DFT results

## SiC in P6₃mc, substitutional P on the Si site at the (4,2) single Shockley stacking fault on the (0001) plane, 6H stacking, Zhdanov indices ordered towards the Si face, total charge +1 e
PBEsol on r²SCAN geometries results
remark: not checked against measurements
segregation energy (on the site nearest the fault plane, negative if bound, from the side of the polar fault on which the guest's energy is lower): 0.059 eV
segregation energy (on the lowest site near the fault, negative if bound, from the side of the polar fault on which the guest's energy is lower): 0.017 eV

## As in place of one Co atom 0.9 Å below the Co/Si-terminated CoSi(100) surface, As relaxes off the site
RPBE on rescaled rev-vdW-DF2 geometries results
remark: the same calculation in rev-vdW-DF2 missed its lab check on pure metals
segregation energy (from the like site 4.3 Å deep, negative if this site is favored): -3.97 eV

## Ru in Fm-3m, B interstitial at the (111) coherent twin boundary
RPBE on r²SCAN geometries results
remark: not checked against measurements
segregation energy (on the lowest site in the fault, negative if bound): 0.767 eV
segregation energy (on the lowest site near the fault, negative if bound): 0.030 eV

## InAs in F-43m, Te on As's site at the coherent twin boundary on (111), a rotation twin, charge +1
r²SCAN results
remark: not checked against measurements
segregation energy (on the site nearest the fault plane, negative if bound, from the side of the polar fault on which the guest's energy is lower): -0.014 eV

## AlN in P6₃mc, substitutional P solute on the N site at the (0001) growth fault (I1), in the q = 0 charge state
r²SCAN results
remark: not checked against measurements
segregation energy (on the site nearest the fault plane, negative if bound): -0.228 eV
change in the fault energy per 1% of sites (estimated for a dilute random solution): -1.2 mJ/m²

## substitutional Ge on one Al site 2.3 Å below the Al-terminated θ-CuAl₂(001) surface
RPBE on rescaled rev-vdW-DF2 geometries results
remark: the same calculation in rev-vdW-DF2 missed its lab check on pure metals; reference state: not fully relaxed; reference state: run without spin, though it may be magnetic
segregation energy (from the like site 4.7 Å deep, negative if this site is favored): 0.04 eV

## Rh in Fm-3m, Mg replacing Rh at the peak of the γ-surface path for a 1/6[11-2] displacement on (111)
PBEsol on r²SCAN geometries results
remark: not checked against measurements
segregation energy (on the site nearest the fault plane, negative if bound): -0.140 eV

## GaN in P6₃mc, substitutional Y solute on the Ga site at the (0001) growth fault (I1), in the q = 0 charge state
PBEsol on r²SCAN geometries results
remark: not checked against measurements
segregation energy (on the site nearest the fault plane, negative if bound): 0.009 eV
segregation energy (on the lowest site near the fault, negative if bound): 0.004 eV